KGeTe₃ (P-1)
functional: r²SCAN
atomic volume: 37.1 Å3/atom